Computed values

InTaVO₆ in C2/c, monoclinic by r2SCAN+U → V 3d electron count per atom (filled states) 2.9, occupied V 3d band center relative to the valence band maximum -3.55 eV, O 2p electron count per atom (filled states) 4.9, occupied O 2p band center relative to the valence band maximum -3.63 eV
La₂MgPdO₆ in R3̄, rhombohedral by r2SCAN → La 5d electron count per atom (filled states) 1.2, occupied La 5d band center relative to the valence band maximum -2.66 eV, La 4f electron count per atom (filled states) 0.2, occupied La 4f band center relative to the valence band maximum -1.85 eV, Pd 4d electron count per atom (filled states) 7.8, occupied Pd 4d band center relative to the valence band maximum -3.68 eV
MnPd₅S in P4/mmm, tetragonal by r2SCAN → Mn 3d electron count per atom (filled states) 5.4, barycentre of the filled part of the Mn 3d band referenced to the Fermi energy -2.94 eV, Pd 4d electron count per atom (filled states) 9.3, barycentre of the filled part of the Pd 4d band referenced to the Fermi energy -2.94 eV, S 3p electron count per atom (filled states) 4.3, barycentre of the filled part of the S 3p band referenced to the Fermi energy -6.16 eV
La2MnPt4Sb3 in P-4m2 by r2SCAN → La 5d electron count per atom (filled states) 2.2, barycentre of the filled part of the La 5d band referenced to the Fermi energy -2.57 eV, La 4f electron count per atom (filled states) 0.2, barycentre of the filled part of the La 4f band referenced to the Fermi energy -2.00 eV, Mn 3d electron count per atom (filled states) 5.4, barycentre of the filled part of the Mn 3d band referenced to the Fermi energy -3.41 eV
Mn₆Ga₂C in P4/mmm, tetragonal by r2SCAN → Mn 3d electron count per atom (filled states) 5.6, barycentre of the filled part of the Mn 3d band referenced to the Fermi energy -2.99 eV, Ga 4s electron count per atom (filled states) 1.4, barycentre of the filled part of the Ga 4s band referenced to the Fermi energy -7.25 eV, Ga 4p electron count per atom (filled states) 2.8, barycentre of the filled part of the Ga 4p band referenced to the Fermi energy -3.31 eV
BaCa₃Zn₄ in P4/mmm, tetragonal by r2SCAN → Ba 5p electron count per atom (filled states) 6.0, barycentre of the filled part of the Ba 5p band referenced to the Fermi energy -13.70 eV, Zn 3d electron count per atom (filled states) 10, barycentre of the filled part of the Zn 3d band referenced to the Fermi energy -7.17 eV
C12H12CdCl2N4 in P-1 by r2SCAN+rVV10 → H 1s electron count per atom (filled states) 0.6, occupied H 1s band center relative to the valence band maximum -5.65 eV, Cl 3p electron count per atom (filled states) 5.7, occupied Cl 3p band center relative to the valence band maximum -1.72 eV
TlGdSiSe₄ in P2₁, monoclinic by r2SCAN+rVV10 → Si 3p electron count per atom (filled states) 2.3, Se 4p electron count per atom (filled states) 4.5, occupied Se 4p band center relative to the valence band maximum -1.94 eV
TiTa₃(PO₄)₆ in P1, triclinic by r2SCAN+U → O 2p electron count per atom (filled states) 4.9, occupied O 2p band center relative to the valence band maximum -5.92 eV
MoO₂(HPO₄)·H₂O in P2₁/m, monoclinic by r2SCAN+rVV10 → O 2p electron count per atom (filled states) 4.9, occupied O 2p band center relative to the valence band maximum -2.72 eV
Zr₄PdSn in P4/mcc, tetragonal by r2SCAN → Sn 5p electron count per atom (filled states) 3.0, barycentre of the filled part of the Sn 5p band referenced to the Fermi energy -2.92 eV
YRh2Zn2 in P4/mbm by r2SCAN → Y 4d electron count per atom (filled states) 2.3, barycentre of the filled part of the Y 4d band referenced to the Fermi energy -2.66 eV, Rh 4d electron count per atom (filled states) 8.6, barycentre of the filled part of the Rh 4d band referenced to the Fermi energy -2.25 eV, Zn 3d electron count per atom (filled states) 9.9, barycentre of the filled part of the Zn 3d band referenced to the Fermi energy -7.24 eV
ZnInGa₂ in P2₁/m, monoclinic by r2SCAN → Zn 3d electron count per atom (filled states) 9.9, barycentre of the filled part of the Zn 3d band referenced to the Fermi energy -7.90 eV, In 5s electron count per atom (filled states) 1.3, barycentre of the filled part of the In 5s band referenced to the Fermi energy -4.75 eV, In 5p electron count per atom (filled states) 1.8, barycentre of the filled part of the In 5p band referenced to the Fermi energy -4.11 eV
Ca2Bi4Sb in I4/mmm by r2SCAN+rVV10 → Sb 5p electron count per atom (filled states) 3.5, barycentre of the filled part of the Sb 5p band referenced to the Fermi energy -2.98 eV
TaV2Ge6 in C222 by r2SCAN → Ta 5d electron count per atom (filled states) 4.3, barycentre of the filled part of the Ta 5d band referenced to the Fermi energy -2.93 eV, V 3d electron count per atom (filled states) 4.1, barycentre of the filled part of the V 3d band referenced to the Fermi energy -1.84 eV, Ge 4s electron count per atom (filled states) 1.4, barycentre of the filled part of the Ge 4s band referenced to the Fermi energy -8.95 eV
VTeS₂ in P2/m, monoclinic by r2SCAN+rVV10 → V 3d electron count per atom (filled states) 3.8, barycentre of the filled part of the V 3d band referenced to the Fermi energy -3.02 eV, Te 5s electron count per atom (filled states) 1.9, barycentre of the filled part of the Te 5s band referenced to the Fermi energy -11.16 eV, Te 5p electron count per atom (filled states) 4.0, barycentre of the filled part of the Te 5p band referenced to the Fermi energy -2.77 eV